## CsPbBr3 in P4/mbm
r2SCAN shifted to the HSE06 gap with spin–orbit coupling results
theoretical absorption onset relative to the band gap: 0.10 eV
threshold energy for direct absorption of 10 per micrometer: 2.78 eV
absorption coefficient at 589 nm from direct transitions: 3.5 per μm
ideal PCE at 0.5 μm absorber thickness (direct transitions only): 27.9 %

## LiMnNaTe$_{2}$ in P3m1
r2SCAN+rVV10 shifted to the HSE06 gap results
theoretical absorption onset relative to the band gap: 0.18 eV
threshold energy for direct absorption of 10 per micrometer: 3.14 eV
absorption coefficient at 589 nm from direct transitions: 0.00 per μm
ideal PCE at 0.5 μm absorber thickness (direct transitions only): 7.0 %